phonons at Γ and the response to a field (r2SCAN) predicts that monoclinic ordered CuAlTe<sub>1.5</sub>Se<sub>0.5</sub> (C2) has an ε<sub>s</sub> (AMSET input) of 10.0 and an effective energy of the polar optical phonons of 36 meV.

phonons at Γ and the response to a field (r2SCAN+rVV10) gives trigonal ordered Cs<sub>0.5</sub>K<sub>0.5</sub>AgTe (P-3m1) (temperature: 300, bands: hse06, carriers: holes, doping: 19) an ε<sub>s</sub> (AMSET input) of 9.2 and an effective energy of the polar optical phonons of 15 meV.

phonons at Γ and the response to a field (r2SCAN) gives trigonal ordered Mg<sub>0.5</sub>Zn<sub>0.5</sub>Se<sub>0.5</sub>S<sub>0.5</sub> (P3m1) an ε<sub>s</sub> (AMSET input) of 7.8 and an effective energy of the polar optical phonons of 40 meV.

phonons at Γ and the response to a field (r2SCAN+rVV10) gives triclinic ScGe<sub>3</sub>Te<sub>6</sub> (P-1) (temperature: 600, bands: hse06, carriers: holes, doping: 19) an ε<sub>s</sub> (AMSET input) of 14.6 and an effective energy of the polar optical phonons of 16 meV.

phonons at Γ and the response to a field (r2SCAN+rVV10) gives orthorhombic K<sub>2</sub>GeP<sub>2</sub> (Ibam) an ε<sub>s</sub> (AMSET input) of 9.7 and an effective energy of the polar optical phonons of 25 meV.

phonons at Γ and the response to a field (r2SCAN) gives tetragonal Zn<sub>2</sub>GeS<sub>4</sub> (I-42m) an ε<sub>s</sub> (AMSET input) of 8.3 and an effective energy of the polar optical phonons of 35 meV.

phonons at Γ and the response to a field (r2SCAN+rVV10) predicts that rhombohedral LiGe<sub>3</sub>SbTe<sub>5</sub> (R3m) (temperature: 600, bands: hse06, carriers: holes, doping: 19) has an ε<sub>s</sub> (AMSET input) of 191.9 and an effective energy of the polar optical phonons of 21 meV.

phonons at Γ and the response to a field (r2SCAN+rVV10) gives tetragonal ordered Mg<sub>0.5</sub>Zn<sub>0.5</sub>S (P-4m2) an ε<sub>s</sub> (AMSET input) of 7.3 and an effective energy of the polar optical phonons of 47 meV.

phonons at Γ and the response to a field (r2SCAN+rVV10) predicts that SiS (Cmc21) has an ε<sub>s</sub> (AMSET input) of 9.8 and an effective energy of the polar optical phonons of 19 meV.

phonons at Γ and the response to a field (r2SCAN+D4) gives orthorhombic SiSe (Pnma) an ε<sub>s</sub> (AMSET input) of 21.3 and an effective energy of the polar optical phonons of 36 meV.

phonons at Γ and the response to a field (r2SCAN) predicts that monoclinic Zn<sub>3</sub>SeS<sub>2</sub> (Cc) (temperature: 900, bands: hse06, carriers: holes, doping: 19) has an ε<sub>s</sub> (AMSET input) of 8.9 and an effective energy of the polar optical phonons of 38 meV.

phonons at Γ and the response to a field (r2SCAN) predicts that wurtzstannite ZnCu<sub>2</sub>GeS<sub>4</sub> has an ε<sub>s</sub> (AMSET input) of 9.8 and an effective energy of the polar optical phonons of 35 meV.

phonons at Γ and the response to a field (r2SCAN+rVV10) gives triclinic Tl<sub>2</sub>GeS<sub>3</sub> (P-1) (temperature: 600, carriers: holes, doping: 19) an ε<sub>s</sub> (AMSET input) of 20.2 and an effective energy of the polar optical phonons of 17 meV.

phonons at Γ and the response to a field (r2SCAN+rVV10) predicts that monoclinic ordered Cd<sub>0.5</sub>Zn<sub>0.5</sub>Te<sub>0.75</sub>S<sub>0.25</sub> (C2) has an ε<sub>s</sub> (AMSET input) of 10.5 and an effective energy of the polar optical phonons of 25 meV.

phonons at Γ and the response to a field (r2SCAN+rVV10) gives ZnSc2S4 (Fd-3m) an ε<sub>s</sub> (AMSET input) of 15.2 and an effective energy of the polar optical phonons of 44 meV.

phonons at Γ and the response to a field (r2SCAN) gives NaCl-type KH an ε<sub>s</sub> (AMSET input) of 7.1 and an effective energy of the polar optical phonons of 99 meV.

phonons at Γ and the response to a field (r2SCAN) predicts that CuBe2GaSe4 (I-42m) has an ε<sub>s</sub> (AMSET input) of 9.2 and an effective energy of the polar optical phonons of 44 meV.

phonons at Γ and the response to a field (r2SCAN+rVV10) gives trigonal CdBi<sub>4</sub>Se<sub>7</sub> (P-3m1) an ε<sub>s</sub> (AMSET input) of 49.4 and an effective energy of the polar optical phonons of 20 meV.

phonons at Γ and the response to a field (r2SCAN+rVV10) predicts that monoclinic ZnMg<sub>2</sub>Te<sub>3</sub> (Cc) has an ε<sub>s</sub> (AMSET input) of 8.2 and an effective energy of the polar optical phonons of 31 meV.

phonons at Γ and the response to a field (r2SCAN) predicts that tetragonal U<sub>2</sub>BaO<sub>7</sub> (I4<sub>1</sub>/amd) has an ε<sub>s</sub> (AMSET input) of 17.6 and an effective energy of the polar optical phonons of 39 meV.

phonons at Γ and the response to a field (r2SCAN+rVV10) predicts that monoclinic FeSbSe (P2<sub>1</sub>/c) has an ε<sub>s</sub> (AMSET input) of 34.6 and an effective energy of the polar optical phonons of 37 meV.

phonons at Γ and the response to a field (r2SCAN+rVV10) predicts that nitratine (NaNO<sub>3</sub>) has an ε<sub>s</sub> (AMSET input) of 5.5 and an effective energy of the polar optical phonons of 26 meV.

phonons at Γ and the response to a field (r2SCAN+rVV10) gives RbK2Ag3As2 (R-3m) an ε<sub>s</sub> (AMSET input) of 11.0 and an effective energy of the polar optical phonons of 15 meV.

phonons at Γ and the response to a field (r2SCAN) predicts that orthorhombic CdCu<sub>2</sub>GeS<sub>4</sub> has an ε<sub>s</sub> (AMSET input) of 10.3 and an effective energy of the polar optical phonons of 30 meV.